Simulation summary

Crystal & Symmetry & Case & expt. & Method & Result \\
\hline
magnesium metavanadate & C2/m & - & formation enthalpy = -526.19 kcal/mol (298 K) & HSEsol & enthalpy of formation -2.58 eV atom⁻¹ \\
ZrBeB & P$\bar{6}$m2 & (10$\bar{1}$1) face & - & RPBE & RPBE ΔE$_{ads}$(*O) -2.709 eV \\
Zr$_2$InN & P6$_3$/mmc & (10$\bar{1}$0) face, slab: large & - & r2SCAN meta-GGA & H adsorption energy (r2SCAN) -0.727 eV \\
NaZn(SO$_4$)F & C2/c & - & - & r²SCAN+U & magnetization M 0.00 μB/atom \\
Ag$_3$PTe$_4$ & Pmn2$_1$ & - & - & r²SCAN+rVV10 & crystal density 6.05 g/cm3; energy relative to competing phases 83 meV/atom; cohesive energy per atom 2.85 eV atom⁻¹ \\
Hf$_6$Nb$_{30}$C$_{36}$O & P$\bar{4}$m2 & no spin & - & r2SCAN meta-GGA & enthalpy of formation -0.68 eV atom⁻¹ \\
FeAl3 & P42/mnm & - & - & r2SCAN meta-GGA & K$_0$ 121 GPa \\
ZrCoCd & Cmcm & (010) surface & - & r2SCAN meta-GGA & *H$_2$O adsorption energy ΔE from r2SCAN -0.43 eV; *NH$_3$ adsorption energy ΔE from r2SCAN -0.59 eV; r2SCAN adsorption energy difference (H$_2$O minus NH$_3$) 0.168 eV \\
Ta6Mo5Fe & Immm & (011) surface & - & r2SCAN meta-GGA & specific surface energy 3.17 J/m² \\
full-Heusler Fe$_2$TaGa & - & (110) face & - & r2SCAN meta-GGA & O adsorption energy (r2SCAN) -2.129 eV \\
Ra$_2$WO$_5$ & Pnma & - & - & HSE06 hybrid DFT & computed band gap 4.18 eV \\
2H-silicon carbide & P6$_3$mc & nickel atom occupying a silicon lattice site & - & r²SCAN, against HSE06's band edges & defect donor level below the conduction band edge 2.44 eV; energy of the defect's acceptor level (E$_{VBM}$ = 0) 1.15 eV; depth ΔE of the deepest defect level from the closer of E$_c$ and E$_v$ 1.15 eV \\
Ag$_2$NiF$_4$ & P2$_1$/c & (100) face, slab: large & - & the study of adsorption in HSE06+D4 (starting from r²SCAN's structures) & HSE06-D4 adsorption energy of CO -0.73 eV \\
LaAg(IO$_3$)$_4$ & Cc & cadmium atom occupying a silver lattice site & - & the study of a defect in HSE06 (with r²SCAN+rVV10's lattice and size correction) & E$_A$ − E$_{VBM}$ of the defect (HSE06) 2.75 eV; depth of the deepest CTL from the closest band edge (HSE06 hybrid functional) 1.50 eV; HSE06 donor transition level of the dopant below the conduction-band minimum 1.50 eV \\
Ruddlesden-Popper SrLa$_2$Al$_2$O$_7$ & - & - & - & the study of doping limits (r²SCAN, against HSE06's band edges) & upper limit of the Fermi level under n-type doping, measured down from the CBM 0.13 eV; E$_F$ − E$_V$ at the p-type doping limit 1.50 eV \\
Ag$_2$ZnGeTe$_3$S & Cm & - & - & r²SCAN+rVV10 & magnetization M 0.00 μB/atom \\